Computed values

When a C vacancy near the interface of SiO2 on the polar faces of 4H-SiC (model 3) (3.2 Å into the 4H-SiC from interface 2, the C face, (000-1), of 4H-SiC against SiO2, at a site bonded to 4 Si) is calculated with HSE06 (remark: one site in one model), the net magnetic moment (spin only) in charge state +2 is 0.00 Bohr magnetons and the shortest Si···Si separation across the vacancy, charge state +2 is 3.11 Å.